Calculated properties

- gaseous In2(C8H18As)2(Et)4 (C8H18As has SMILES CC(C)(C)[As-]C(C)(C)C), from the crystal with space group P2/c, 2 formula units per primitive cell: rev-vdW-DF2 lowest harmonic wavenumber 26 cm-1
- cyclo[CH(SiI3)CHCHCHCH] adsorbed on Si/Ti-terminated C54-TiSi2(131) (axes a < b < c): optB88-vdW//rev-vdW-DF2 (remark: the same calculation in rev-vdW-DF2 missed its lab check; some starts fell apart, so it may be short-lived) adsorption energy (negative if bound) -2.41 eV, formation energy (against HI(g), SiH4(g), CH4(g) and H2(g)) 1.31 eV
- α-Al2O3 [R-3c], aluminum-site carbon (CAl), net spin moment: 0 μB for charge +1, 1 μB for charge 0: DFT-HSE06 (remark: such values missed their lab check) relaxation energy (charge +1, from the geometry of charge 0) 2.15 eV, Huang Rhys factor (charge +1, from the geometry of charge 0) 25, effective phonon energy (charge +1, along the +1/0 configuration coordinate) 83 meV, relaxation energy (charge 0, from the geometry of charge +1) 1.83 eV, Huang Rhys factor (charge 0, from the geometry of charge +1) 22, effective phonon energy (charge 0, along the +1/0 configuration coordinate) 77 meV
- the aqueous cleavage of the Ga-As bond of Ga(OH)2(H2O)-AsH2 (a cluster model of GaAs) by HF, 6 further explicit waters, etchant at 1 mol/L, a path on which the metal first binds the new group: ωB97M-V/SMD//B3LYP-D4 (remark: this method missed its lab check; includes the metal's uptake of water; the metal may hold too few waters) electronic energy of the product complex relative to the separated reactants -97.3 kJ/mol
- an O vacancy near the interface of SiO2 on the polar faces of 4H-SiC, 5.2 Å into the amorphous SiO2 from interface 1, the Si face, (0001), of 4H-SiC against SiO2, total charge 0, reaction: Si-Si + a free H atom → Si• + H-Si, or a bridge of H: LC-ωPBE (remark: one path at one site in one model; not checked against measurements) energy of the initial state relative to the neutral site alone and a free H atom 0.08 eV, energy of the final state relative to the neutral site alone and a free H atom -2.03 eV
- bare 4H-SiC(11-20), etch step CH2F2(g) → CH2 (on 1 Si) + 2 F (each on 1 Si) (CH2F2 breaking its C-F bond), 1.07 nm² cell: r²SCAN+rVV10 (remark: not checked against measurements; a lower path may exist; a spin crossing wasn't calculated; its electronic state is in doubt) activation barrier (from the adsorbed state) 0.44 eV, transition-state energy (relative to the separated reactants) -0.18 eV, reverse barrier 3.61 eV, overall barrier (largest rise from any state to a later one) 0.44 eV
- hydroxylated monoclinic HfO2(-111), with 2.3 terminal OH and 2.3 bridging OH per nm², then modified (OH replaced by F: 3.1 per nm²), recoil ejection of HfF2 from the surface, kick along the outward normal to the group HfF2 as a whole with ligands that it shared with its neighbours, which has 5 Hf-O and 1 F-Hf bonds to the surface and whose Hf lies 1.85 Å below the highest atom, 1.31 nm² cell at 0 K, one trajectory after a recoil of 17.37 eV, the departing fragment being the kicked atoms with any ligands that hung on them, less any that have broken away: r²SCAN molecular dynamics (remark: may be off, as the trajectory didn't conserve energy well) magnetic moment within the departing fragment's atomic spheres (at 155.8 fs) 0.00 μB, magnetic moment within the departing fragment's atomic spheres (at 205.3 fs) 0.00 μB, magnetic moment within the departing fragment's atomic spheres (at 263.8 fs) 0.00 μB
- unpassivated (010) face of β-Ga2O3, ordered monolayer of the carboxylic acid C19H38O2 (R-COOH → RCOO* + H*, R = octadecyl, H* on a surface anion), 2.91 molecules/nm², 2 per cell: rev-vdW-DF2 (remark: this kind of calculation missed its lab check) monolayer thickness (from the uncoated surface's top atom to the molecules', not counting H) 14.2 Å
- thermal atomic layer deposition of Mo5Si3 from MoCl5 followed by SiH3Cl on the Si-terminated Mo5Si3(110) surface, doses: 10 Pa for 2 s then 100 Pa for 10 s, with 5 s purges: a mean-field microkinetic model on r²SCAN+rVV10//rev-vdW-DF2 (worse than guessing on published processes) (remark: this model missed its lab check; some by-products' volatility is assumed; no growth of Mo5Si3; that may be false, as this functional puts deposition too far uphill) net Mo growth per cycle (100 °C) 0.00 atoms/nm², net Si growth per cycle (100 °C) 0.00 atoms/nm², net Mo growth per cycle (200 °C) 0.00 atoms/nm², net Si growth per cycle (200 °C) 0.00 atoms/nm²
- wurtzite GaN [P63mc], In on Ga's site next to a vacancy of Ga, net spin 1 μB at charge -2 and 0 μB at charge -3: HISS (remark: such values missed their lab check) relaxation energy (charge -2, from the geometry of charge -3) 0.66 eV, Huang Rhys factor (charge -2, from the geometry of charge -3) 15, effective phonon energy (charge -2, along the -2/-3 configuration coordinate) 38 meV, relaxation energy (charge -3, from the geometry of charge -2) 0.70 eV, Huang Rhys factor (charge -3, from the geometry of charge -2) 15, effective phonon energy (charge -3, along the -2/-3 configuration coordinate) 41 meV
- a-InGaZnO (In:Ga:Zn = 3:1:1), O atom (bonded to 3 In and 1 Zn at 2.09 to 2.30 Å), quenched structure 7, no defects: LAK on r²SCAN geometries (remark: such values missed their lab check; a learned potential made the glass) quadrupole coupling C_Q of ¹⁷O -2.23 MHz
- Si-H bond oxidation by H2O2 with NH3 in aqueous solution, SiH2(GeH3)-H cluster model of SiGe, 3 extra explicit H2O, preassociated etchant at 1 mol/L, multistep oxidation: LC-ωPBE-D3(BJ)/SMD//B3LYP-D4 (remark: this method missed its lab check; the change with temperature is unreliable) log10 of the Eyring rate per bond in s⁻¹ (80 °C, 1 mol/L of preassociated etchant) -8.3
- AlN, carbon-lithium pair (CN–LiAl), defect charge -2, electron spin 1/2, point symmetry close to C_3v: r²SCAN on HSE06 geometries net spin on all the Al atoms 0.06 electrons, net spin on all the C atoms 0.69 electrons, net spin on all the Li atoms 0.07 electrons, net spin on all the N atoms 0.17 electrons
- HfN [Fm-3m], fluorine atoms randomly occupying nitrogen lattice sites, 2.9 defects per 100 lattice sites, i.e. 6% of the N sublattice: DFT-PBEsol root-mean-square displacement of the atoms from their lattice sites 0.11 Å, largest principal strain against the perfect crystal at equal volume (in any cell, uncertain by up to 2 points) 0.3 %
- TiSi2O6 (amorphous), one Xe atom, lowest-energy interstitial site of one cell, centre 3.06 Å from the nearest pristine host atom, shortest contact with the host Xe···O 3.22 Å: rev-vdW-DF2 on r²SCAN+rVV10 geometries (remark: not checked against measurements; a learned potential made the glass) solution energy (from the free gas, negative if bound) -0.15 eV
- α-quartz SiO2 [P3221], C on Si's site next to Zr on Si's site, charge -1, spin 1/2, about C1 symmetry, nucleus: Si with 4 O at 1.60 to 1.62 Å, 2.54 Å from the atom with the most spin: DD-PBE0 on HSE06 geometries (remark: a lower, rearranged state exists) net spin on the atom (in its Voronoi cell) 0.002 electrons
- Rh(111) (clean surface), ordered monolayer of the phosphonic acid C12H24F3O3P (R-PO(OH)2 → RPO3H* + ½ H2, R = 12,12,12-trifluorododecyl), 4.6 molecules/nm², 2 per cell: BEEF-vdW on rev-vdW-DF2 geometries (remark: this kind of calculation missed its lab check; such changes were mostly too negative) change in work function on coating 0.06 eV
- fluorinated monoclinic ZrO2(001) surface bearing 7.5 bridging F/nm², after 5.6 O/nm² were each substituted by 2 F, reaction O(surface) + F2(g) → 2 F(surface) + 1/2 O2(g), surface unit cell of 1.07 nm²: HSE06//r²SCAN+rVV10 (remark: not checked against measurements) mean reaction energy (from zero up to this coverage) -4.42 eV
- interstitial P atom in the subsurface layers of the Co/Si-terminated CoSi2(110) slab, 1.2 P atoms/nm², lowest-energy site 2.15–4.3 Å below the surface: rev-vdW-DF2 (remark: this method missed its lab check on pure metals) absorption energy (P taken from gaseous PH3 minus 3/2 H2, negative if exothermic) 2.22 eV, energy relative to P on the surface 3.21 eV
- ordered Hf0.5Zr0.5O2 [Pc], yttrium-hydrogen pair (Y(Hf)–H(i)), polar orthorhombic phase, Hf and Zr in alternate (001) planes, charge -1, spin 1/2, about C1 symmetry, nucleus: Y with 7 O at 2.16 to 2.38 Å and 1 H at 2.41 Å, part of the defect, 3.39 Å from the atom with the most spin: DFT-HSE06 (remark: hardly checked against measurements for such a metal; this charge is never the stable one; the isotropic part lacks core polarization) isotropic ⁸⁹Y hyperfine coupling a 1.77 MHz, axial ⁸⁹Y hyperfine coupling b (A∥ = a + 2b) -0.57 MHz
- anatase polymorph of TiO2 doped substitutionally with 1 Bi (for Ti) and interstitially with 1 H per 16 formula units, most stable of the configurations tested, unstressed: HSE06 on r²SCAN+rVV10 geometries (remark: the same calculation in r2SCAN+rVV10 missed its lab check; the rutile cell can't hold a distortion that may lower it; these methods wrongly put other TiO2 phases below rutile) energy relative to the rutile phase -76.2 meV per formula unit
- bixbyite In2O3, magnesium-silicon pair (MgIn–SiIn), charge +1, spin 1/2, on the In site with 6 O at a mean 2.18 Å and the In site with 6 O at a mean 2.19 Å, about C1 symmetry, nucleus: O with 1 Si at 1.68 Å and 1 In at 2.34 Å, 2.62 Å from the atom with the most spin: DD-PBE0 on HSE06 geometries (remark: a lower, rearranged state exists) isotropic ¹⁷O hyperfine coupling a -5.88 MHz, axial ¹⁷O hyperfine coupling b (A∥ = a + 2b) -11.5 MHz, quadrupole coupling eQVzz/h of ¹⁷O -4.14 MHz, net spin on the atom (in its Voronoi cell) 0.063 electrons
- Pb2ZrTiO6 [R3m], lead-site rhodium (RhPb), Wyckoff 3a site, 9-fold coordinated by O, mean neighbour distance 2.77 Å: DFT-r2SCAN (remark: the spin is unsure) local moment on the Rh atom (charge +2, in its PAW sphere) 0.62 μB, local moment on the Rh atom (charge 0, in its PAW sphere) 0.70 μB
- one H atom on free-standing monolayer 1H-WSe2 with two Se vacancies, one in each face and as close as they can be, at the transition state for passing through: r²SCAN+rVV10 harmonic wavenumber of the guest with the sheet held still (highest mode) 1934 cm-1, harmonic wavenumber of the guest with the sheet held still (2nd highest mode) 1666 cm-1, harmonic wavenumber of the guest with the sheet held still (3rd highest mode, negative if imaginary) -756 cm-1
- step in which adsorbed CH3C(O)CHCHCHCH and adsorbed O react to give adsorbed CH2C(O)CHCHCHCH and adsorbed OH on Pt(111): harmonic transition-state theory on optB88-vdW//rev-vdW-DF2 (remark: the same calculation in rev-vdW-DF2 missed its lab check on barriers; the barrier may be too low, as DFT didn't follow the whole path) log10 of the forward rate constant in s⁻¹ (200 °C, per site at unit coverages) 0.4, log10 of the forward rate constant in s⁻¹ (300 °C, per site at unit coverages) 2.3, log10 of the forward rate constant in s⁻¹ (400 °C, per site at unit coverages) 3.7, log10 of the backward rate constant in s⁻¹ (300 °C, per site at unit coverages) 3.0
- gaseous Fe(CO)3(py)⁺, quartet, cation of: tricarbonyl(pyridine)iron: ωB97X-D3(BJ) (remark: a ground state's spin is unsure) zero-point energy 3.111 eV
- amorphous In-Ga-O with In:Ga = 2:1, O atom (bonded to 3 In and 1 Ga; 3.88 Å from the defect) at an O vacancy holding two H (charge +2; as one H on metal and a hydroxyl; the missing O was bonded to 1 In and 2 Ga; nearest metals Ga at 2.0 Å, Ga at 2.1 Å, In at 2.4 Å, In at 3.0 Å and Ga at 3.7 Å): DFT-r2SCAN (remark: not checked against measurements; a learned potential made the glass; without the cell's charged background, about 0.2 eV higher per unit of positive charge; with the core hole its sign may differ) initial-state O 1s binding-energy shift (relative to its element's mean in the defect-free film) 0.43 eV, initial-state O 1s binding-energy shift (relative to the same atom without the defect) 0.45 eV
- Ta(110) (clean surface), ordered monolayer of the amine C12H27N (R-NH2 → RNH2*, R = dodecyl), 5.21 molecules/nm², 2 per cell: rev-vdW-DF2 (remark: this kind of calculation missed its lab check; such changes were mostly too negative) change in work function on coating -3.04 eV
- F on N's site with added H near the interface of Si3N4 on the polar faces of GaN, 3.2 Å inside GaN from interface 1, Si3N4/GaN on the (0001) Ga face: HISS (remark: one site in one model; its depth differs with its charge; not checked against measurements) binding energy (positive if bound) relative to a free H atom (charge +2 before and after) 0.23 eV, binding energy (positive if bound) relative to a free H atom (Fermi level at the VBM of GaN) 3.02 eV
- RhAl [Pm-3m], dissolved Ta, rich limits set by the pure elements or spontaneous vacancies, ignoring other compounds: PBEsol on r²SCAN geometries (remark: the same calculation in r2SCAN missed its lab check; may not be converged with the cell's size; this route is in doubt) equilibrium activation energy of diffusion by Al vacancies, from its most stable site (Rh-rich) 3.20 eV, equilibrium activation energy of diffusion by Al vacancies, from its most stable site (Al-rich) 5.32 eV
- the transition state for diffusion of F into the Al-terminated θ-CuAl2(001) surface, the most weakly bound atom of an adsorbed layer of 9.6 F atoms/nm² (7 per cell), with the others left on the surface, between its most stable site up to 2.15 Å deep and that 2.15 to 5 Å deep: rev-vdW-DF2 (remark: the layer reconstructs the surface, and other reconstructions may be lower; a whole plane shifted sideways, so it may depend on the slab's size; the saddle leads to a state with a displaced host atom) largest displacement of a host atom (in the cell, from all its F atoms together) 2.62 Å, strain energy of the host lattice (in the cell, from all its F atoms together) 3.92 eV
- amorphous Ga-Zn-O with Ga:Zn = 5:1, O atom (bonded to 2 Ga and 1 Zn; 2.68 Å from the defect) at an O vacancy holding two H (charge 0; as two H on metals; the missing O was bonded to 3 Ga; nearest metals Ga at 1.7 Å, Ga at 1.9 Å, Ga at 2.3 Å, Ga at 3.3 Å and Ga at 3.4 Å): HSE06 on r²SCAN geometries (remark: such values missed their lab check; a learned potential made the glass) quadrupole coupling C_Q of ¹⁷O 5.74 MHz